Fe3Rh (space group P4/mmm, #123)
functional: r2SCAN meta-GGA
C_abs/V of a small sphere in water (400–700 nm): 13 μm²/μm³
C_abs/V of a small sphere in water (700–1350 nm): 5.0 μm²/μm³

LaS6Y4 (space group Cmcm, #63)
functional: r2SCAN meta-GGA
C_abs/V of a small sphere in water (400–700 nm): 19 μm²/μm³
C_abs/V of a small sphere in water (700–1350 nm): 21 μm²/μm³

Co4Mn3V (space group I4/mmm, #139)
functional: r2SCAN meta-GGA
C_abs/V of a small sphere in water (400–700 nm): 10 μm²/μm³
C_abs/V of a small sphere in water (700–1350 nm): 3.3 μm²/μm³

Ni4Sc3Zn (space group R-3m, #166)
functional: r2SCAN meta-GGA
C_abs/V of a small sphere in water (400–700 nm): 20 μm²/μm³
C_abs/V of a small sphere in water (700–1350 nm): 8.0 μm²/μm³

BiCaPd (space group F-43m, #216)
functional: r2SCAN+rVV10
C_abs/V of a small sphere in water (400–700 nm): 10 μm²/μm³
C_abs/V of a small sphere in water (700–1350 nm): 21 μm²/μm³

Ca2Ga3PtZn4 (space group P-4m2, #115)
functional: r2SCAN meta-GGA
C_abs/V of a small sphere in water (400–700 nm): 21 μm²/μm³
C_abs/V of a small sphere in water (700–1350 nm): 4.5 μm²/μm³

Ca2Pt3InGe4 (space group P-4m2)
functional: r2SCAN meta-GGA
C_abs/V of a small sphere in water (400–700 nm): 21 μm²/μm³
C_abs/V of a small sphere in water (700–1350 nm): 7.4 μm²/μm³

Y6GeAs3S2 (space group C2/m)
functional: r2SCAN meta-GGA
C_abs/V of a small sphere in water (400–700 nm): 13 μm²/μm³
C_abs/V of a small sphere in water (700–1350 nm): 8.3 μm²/μm³

Pt2YZr (space group P21/m, #11)
functional: r2SCAN meta-GGA
C_abs/V of a small sphere in water (400–700 nm): 15 μm²/μm³
C_abs/V of a small sphere in water (700–1350 nm): 7.2 μm²/μm³

Sr2Pd5Pt5 (space group Pmmm)
functional: r2SCAN meta-GGA
C_abs/V of a small sphere in water (400–700 nm): 17 μm²/μm³
C_abs/V of a small sphere in water (700–1350 nm): 4.2 μm²/μm³

NbSb2Ti5 (space group P-4m2, #115)
functional: r2SCAN meta-GGA
C_abs/V of a small sphere in water (400–700 nm): 16 μm²/μm³
C_abs/V of a small sphere in water (700–1350 nm): 4.5 μm²/μm³

HfTeSe (space group P3m1)
functional: r2SCAN+rVV10
C_abs/V of a small sphere in water (400–700 nm): 19 μm²/μm³
C_abs/V of a small sphere in water (700–1350 nm): 1.5 μm²/μm³

CoGa2Rh3 (space group P4/mmm, #123)
functional: r2SCAN meta-GGA
C_abs/V of a small sphere in water (400–700 nm): 12 μm²/μm³
C_abs/V of a small sphere in water (700–1350 nm): 5.7 μm²/μm³

LaPt2ZnGa2 (space group P-3m1)
functional: r2SCAN meta-GGA
C_abs/V of a small sphere in water (400–700 nm): 21 μm²/μm³
C_abs/V of a small sphere in water (700–1350 nm): 4.3 μm²/μm³

ScRhSn4 (space group I4/mcm)
functional: r2SCAN meta-GGA
C_abs/V of a small sphere in water (400–700 nm): 14 μm²/μm³
C_abs/V of a small sphere in water (700–1350 nm): 5.5 μm²/μm³

Ga2NNi6 (space group P4/mmm, #123)
functional: r2SCAN meta-GGA
C_abs/V of a small sphere in water (400–700 nm): 18 μm²/μm³
C_abs/V of a small sphere in water (700–1350 nm): 5.4 μm²/μm³

Rh12Si5 (space group I4/m, #87)
functional: r2SCAN meta-GGA
C_abs/V of a small sphere in water (400–700 nm): 15 μm²/μm³
C_abs/V of a small sphere in water (700–1350 nm): 3.8 μm²/μm³

CuInS2 (space group P3m1)
functional: r2SCAN meta-GGA
C_abs/V of a small sphere in water (400–700 nm): 7.5 μm²/μm³
C_abs/V of a small sphere in water (700–1350 nm): 1.9 μm²/μm³

Al3CNb3 (space group Fd-3m, #227)
functional: r2SCAN meta-GGA
C_abs/V of a small sphere in water (400–700 nm): 11 μm²/μm³
C_abs/V of a small sphere in water (700–1350 nm): 4.2 μm²/μm³

Ag9Pd2Sr3 (space group Immm, #71)
functional: r2SCAN meta-GGA
C_abs/V of a small sphere in water (400–700 nm): 33 μm²/μm³
C_abs/V of a small sphere in water (700–1350 nm): 5.2 μm²/μm³

CuMg2Pd2Zn5 (space group P4/mbm, #127)
functional: r2SCAN meta-GGA
C_abs/V of a small sphere in water (400–700 nm): 18 μm²/μm³
C_abs/V of a small sphere in water (700–1350 nm): 2.0 μm²/μm³

TaFe2Ru (space group F-43m)
functional: r2SCAN meta-GGA
C_abs/V of a small sphere in water (400–700 nm): 11 μm²/μm³
C_abs/V of a small sphere in water (700–1350 nm): 3.6 μm²/μm³

SmTl3 (space group Pm-3m, #221)
functional: r2SCAN meta-GGA
C_abs/V of a small sphere in water (400–700 nm): 16 μm²/μm³
C_abs/V of a small sphere in water (700–1350 nm): 3.2 μm²/μm³

BiTaTi (space group P4/nmm, #129)
functional: r2SCAN+rVV10
C_abs/V of a small sphere in water (400–700 nm): 13 μm²/μm³
C_abs/V of a small sphere in water (700–1350 nm): 5.3 μm²/μm³